Computed values

We ran r2SCAN meta-GGA on RaAc₂PtO₅ (space group P4/mbm, No. 127) and found that its volume per atom is 17.2 Å3/atom.